We ran DFT-r2SCAN on YFeOSe2 in C2/m, monoclinic (remark: doubtful) and found that its formation energy is -1.78 eV/atom. When GeBiSe3 in R-3, rhombohedral is calculated with HSE06+D3(BJ), the formation energy is -0.36 eV/atom. We ran DFT-HSE06 on SnCdZn6Se8 in P-42m, tetragonal and found that its formation energy is -0.71 eV/atom. We ran rev-vdW-DF2 on Hg3ZnSeTe3 in Pmm2 and found that its formation energy is -0.18 eV/atom.